Calculated properties

When alpha-CF4 in C2/c is calculated with PET-MAD-S 1.6+D3(BJ) (machine-learned potential), the formation energy is -2.05 eV per atom.
When trigonal InAl2B5N8 in P3m1, no. 156 is calculated with HSE06+D3(BJ), the calculated band gap is 0.00 eV.
We ran vdW-DF-C09 on tetragonal K2HfTaO6 in P4/mmm, no. 123 and found that its density of states within about 0.2 eV of the Fermi level is 0.521 states/eV per atom.
When tetragonal Mg2SeS in P-4m2, no. 115 is calculated with GLLB-SC (remark: doubtful), the hole mass (harmonic mean over directions) is 0.752 m_e.